[r2SCAN meta-GGA] low-density a-InGaZnO4 (ρ = 5.24 g/cm³), O atom (bonded to 1 Ga and 2 Zn at 1.87 to 1.91 Å), no defects, quench #4 (remark: such values missed their lab check; a learned potential made the glass): ¹⁷O C_Q = 5.06 MHz, asymmetry parameter η of the electric field gradient tensor = 0.04
[r2SCAN+rVV10] CoCp2 adsorbed on bare Cu(111), undissociated, 1.14 molecules/nm² (remark: this method missed its lab check): E_ads (negative for stable adsorption) = -1.11 eV